Computed values

We ran LAK on r2SCAN geometries on an In atom (bonded to 6 O at 2.14 to 2.56 Å) in amorphous phase of In-Ga-Zn-O with 2:3:1 cation stoichiometry (quenched, defect-free, sample ID 5) (remark: such values missed their lab check, which had only other elements; a learned potential made the glass) and found that its C_Q(¹¹⁵In) is 260 MHz.
When an In atom (bonded to 7 O at 2.13 to 2.62 Å) in amorphous phase of In-Ga-Zn-O with 3:1:1 cation stoichiometry (quenched, defect-free, sample ID 7) is calculated with LAK on r2SCAN geometries (remark: such values missed their lab check, which had only other elements; a learned potential made the glass), the C_Q(¹¹⁵In) is -171 MHz.
When an In atom (bonded to 6 O; 3.59 Å from the defect) at interstitial H (charge +1; as a hydroxyl; nearest metals In at 2.6 Å, In at 2.8 Å, In at 2.8 Å, Ga at 3.3 Å and In at 3.6 Å) in amorphous In-Ga oxide (In:Ga = 2:1) is calculated with LAK on r2SCAN geometries (remark: such values missed their lab check, which had only other elements; a learned potential made the glass), the C_Q(¹¹⁵In) is 154 MHz.
We ran LAK on r2SCAN geometries on an In atom (bonded to 6 O; 2.81 Å from the defect) at an O vacancy holding two H (charge 0; as two H on metals; the missing O was bonded to 4 In; nearest metals In at 1.9 Å, In at 2.1 Å, In at 2.4 Å, In at 2.6 Å and In at 3.4 Å) in amorphous indium zinc oxide with an atomic In:Zn ratio of 2:1 (remark: such values missed their lab check, which had only other elements; a learned potential made the glass) and found that its C_Q(¹¹⁵In) is 134 MHz.
We ran LAK on r2SCAN geometries on an In atom (bonded to 5 O at 2.05 to 2.21 Å) in amorphous indium zinc oxide with an atomic In:Zn ratio of 5:1 (quenched, defect-free, sample ID 7) (remark: such values missed their lab check, which had only other elements; a learned potential made the glass; the sign means little, as η is near 1) and found that its C_Q(¹¹⁵In) is 130 MHz.
We ran LAK on r2SCAN geometries on an In atom (bonded to 6 O at 2.10 to 2.27 Å) in In$_2$O$_3$ in the amorphous state (quenched, defect-free, sample ID 7) (remark: such values missed their lab check, which had only other elements; a learned potential made the glass) and found that its C_Q(¹¹⁵In) is -169 MHz.